Simulation summary

crystal, theory, remark, activation barrier from the adsorbed reactant [eV], energy of the transition state relative to the gas-phase reactant [eV]
bromine loss from adsorbed SiH₃Br (SiH₃Br* → SiH₃* + Br*) on the Si/Ti-terminated C54-TiSi₂(131) slab with bulk axes a < b < c, RPBE//rev-vdW-DF2, the saddle has no imaginary mode on a rigid slab; it probably has a faster way to split; the saddle is mainly another motion than the bond's breaking, 0.51, -0.25